DFT results

## Sr3FeCu2O9 [P-3], neutral Sr vacancy (site 2 of 2), 45-atom cell
DFT (PBEsol) results
N(E) within ~0.4 eV of E$_{F}$: 0.668 states/eV per atom
spin polarization around the Fermi energy: -13.08 %
total spin moment per cell: 11.96 Bohr magnetons
maximum site-projected spin moment: 2.103 Bohr magnetons